Computed values

Calculations on a defect pair of chlorine on the oxygen site and scandium on the zirconium site in monoclinic ZrO2 (P21/c, No. 14) (in its lowest form at each charge) with DFT-HSE06 (remark: not checked against measurements) yield a lowest eigenvalue of the elastic dipole tensor in charge state +2, with the Fermi level at the VBM (positive for lattice expansion) of 6.4 eV, a middle of the three eigenvalues of the elastic dipole P, charge state q = +2, Fermi level pinned at the VBM, P > 0 for expansion of 8.3 eV and a highest principal component of the elastic dipole tensor, P_max (charge state +2, Fermi level at the valence band maximum, positive for expansion of the host) of 13.6 eV. With PBEsol on r2SCAN geometries, we obtain for La migration by the vacancy mechanism in MoSi2 (I4/mmm) (on Si's site, paired with a vacancy of Si) (remark: not checked against measurements; may not be converged with the cell's size) a solute–vacancy binding enthalpy at 0 K (positive when the pair is bound) of 2.32 eV.